First-principles data

* ZnO (P63mc) at a doping level of 2.6×10²¹ cm⁻³ (6.25% substitution of Zn by V), neutral dopants in a periodic supercell, undoped r2SCAN lattice parameters, without SOC: r2SCAN meta-GGA (remark: not checked against measurements) mean energy of the minority-spin V d level in the conduction band relative to the VBM 4.64 eV, lower band edge of the minority-spin V d states inside the conduction band, above E_V 4.09 eV, top of the minority-spin-channel V d band inside the conduction band, referenced to the VBM 5.19 eV, occupancy of the minority-spin V d resonance in the conduction band 0.0 %, V site projection of the spin-minority V d-derived conduction-band state 72 %